Calculated properties

At the hybrid DFT (HSE06) level, YNi3Cu2 (P6/mmm) (+0.75% biaxial strain in the (0001) plane) shows a computed E_g of 0.00 eV. According to DFT (r2SCAN), orthorhombic K2Li2TiSe4 (C222, no. 21) (+0.75% shear strain between [100] and [001]) (remark: without LO-TO splitting) has a highest phonon wavenumber at q = 0 (without LO–TO splitting) of 449 cm^-1. At the r2SCAN+rVV10 level, monoclinic Ba2Ag5YSe5S (Cm, no. 8) shows a CBM effective mass of 0.54 m0. According to DFT-PBEsol, ScMnNi2 (P4/mmm) (remark: doubtful: it relaxed to a cell whose proportions differ from the given one's by over 8%) has a density of states N(E) averaged over approximately E_F ± 0.4 eV of 0.679 states/eV per atom, a spin polarization near E_F of -64.55 %, a highest phonon frequency at q = 0 for the cell used in the calculation of 294.4 cm^-1 and a largest local spin magnetic moment μ_spin of 3.308 μB. At the DFT-PBEsol level, orthorhombic TaW3 (Immm, no. 71) (-1% biaxial strain in the (001) plane) shows a density of states N(E) averaged over approximately E_F ± 0.2 eV of 0.375 states/eV per atom, a mean Fermi speed of 7.938 10⁵ m/s, a total energy per atom referenced to zero strain of 4.965 meV/atom and an average in-plane stress (σ_xx + σ_yy)/2 (tensile > 0) of -5.074 GPa. According to DFT-PBEsol, FeSc3N (Pm-3m) (remark: doubtful) has a net spin moment of 0.14 μB per atom. According to DFT (r2SCAN), monoclinic Cd6SSe2Te3 (Pm, no. 6) has a lowest zone-center optical phonon frequency (negative if imaginary) of 27.36 cm^-1. According to hybrid DFT (HSE06), rhombohedral ScGaN2 (R-3m, no. 166) (+2.4% uniaxial strain along [11-20]) has a computed minimum vertical band gap of 4.005 eV.